First-principles data

| Formula | Space group | Case | Method | Remark | Result |
|---|---|---|---|---|---|
| α-Al2O3 | R-3c | N on O's site next to interstitial H, charge -1, spin 1/2, about C1 symmetry, nucleus: O with 4 Al at 1.87 to 1.98 Å and 1 H at 2.04 Å, 2.04 Å from the atom with the most spin, mean of 2 alike | HSE | this charge is never the stable one | isotropic ¹⁷O HFCC -39.1 MHz; ¹⁷O dipolar hyperfine coupling T (A∥ = a_iso + 2T) -9.12 MHz; nuclear quadrupole coupling constant of ¹⁷O 2.31 MHz; quadrupole asymmetry parameter 0.50; Voronoi spin population of the atom 0.050 electrons; local s-channel spin population (PAW-sphere projection) 0.005 electrons |
| monoclinic HfO2 | - | tungsten at an interstitial site, charge -1, spin 1/2, about C1 symmetry, nucleus: O with 3 Hf at 2.10 to 2.17 Å and 1 W at 2.17 Å, 2.17 Å from the atom with the most spin | r2SCAN on HSE06 geometries | in a test radical the isotropic part was over 25% off the all-electron value | isotropic ¹⁷O HFCC -4.34 MHz; ¹⁷O dipolar hyperfine coupling T (A∥ = a_iso + 2T) -2.67 MHz |
| α-quartz SiO2 | P3221 | C on O's site next to N on O's site, charge 0, spin 1/2, about C1 symmetry, nucleus: O with 2 Si at 1.61 to 1.62 Å, 2.81 Å from the atom with the most spin | DD-PBE0 on HSE06 geometries | - | isotropic ¹⁷O HFCC -23.6 MHz; ¹⁷O dipolar hyperfine coupling T (A∥ = a_iso + 2T) -2.43 MHz; nuclear quadrupole coupling constant of ¹⁷O -5.59 MHz; Voronoi spin population of the atom 0.019 electrons |
| beta-Ga2O3 | - | manganese incorporated on the gallium sublattice, charge +1, spin 3/2, on the Ga site with 6 O at a mean 2.00 Å, about Cs symmetry, nucleus: O with 3 Ga at 1.89 to 2.13 Å and 1 Mn at 1.92 Å, 1.92 Å from the atom with the most spin | HSE | - | isotropic ¹⁷O HFCC 1.19 MHz; ¹⁷O dipolar hyperfine coupling T (A∥ = a_iso + 2T) 3.03 MHz; Voronoi spin population of the atom -0.028 electrons; local s-channel spin population (PAW-sphere projection) -0.001 electrons; atomic p spin population ρp (PAW sphere) -0.036 electrons |